Simulation summary

Compound; Space group; Theory; Magnetization M [μB per atom]
tetragonal TaW4Si9P; I4mm; r²SCAN; 0.0
cubic ScTi3N4; Pm-3m; r²SCAN; 0.0
orthorhombic Rb2Cu2O3; Ima2; r2SCAN+U; 0.0
BiAs; Fm-3m; r2SCAN+rVV10; 0.0
orthorhombic Mo2RuAl4B2; Pmmn; r²SCAN; 0.0
orthorhombic WMnB2; Amm2; r²SCAN; 0.0
tetragonal LiGaSiSe4; I-4; r2SCAN+rVV10; 0.0
KBa4Bi3O; I4/mcm; r²SCAN; 0.0